Simulation summary

formula  system  functional  remark  oxygen-17 quadrupolar coupling C_Q [MHz]
amorphous InGaZnO4 (a-InGaZnO4)  O atom (bonded to 2 Ga and 1 Zn; 3.06 Å from the defect) at interstitial H (charge -1; as H on metal; nearest metals Zn at 1.7 Å, Zn at 1.7 Å, In at 2.6 Å, Ga at 3.3 Å and Zn at 3.3 Å)  HSE06 on r2SCAN geometries  such values missed their lab check; a learned potential made the glass; usually not the lowest form at this charge  5.26